DFT results

crystal & symmetry & system & functional & remark & isotropic part of the ¹³⁹La hyperfine tensor [MHz] & axial component T of the ¹³⁹La A-tensor (A∥ = a_iso + 2T) [MHz] \\
\hline
hexagonal lanthanum oxide & P-3m1, #164 & H_i-Vac_O associate, charge -2, spin 3/2, on the O site with 4 La at a mean 2.39 Å, about C3v symmetry, nucleus: La with 7 O at 2.35 to 2.86 Å and 1 H at 2.44 Å, 6.07 Å from the atom with the most spin & hybrid DFT (HSE06) & hardly checked against measurements for such a metal; the ground state is unsure; the orbital term is left out, and may be large; the isotropic part lacks core polarization & 13.8 & 2.00 \\
monoclinic hafnium oxide & P21/c, #14 & Vac_O-La_Hf associate, charge -2, spin 1/2, on the O site with 3 Hf at a mean 2.08 Å, about C1 symmetry, nucleus: La with 7 O at 2.25 to 3.15 Å, part of the defect, 3.49 Å from the atom with the most spin & PBEsol on HSE06 geometries & hardly checked against measurements for such a metal; the isotropic part lacks core polarization & -9.31 & 6.03 \\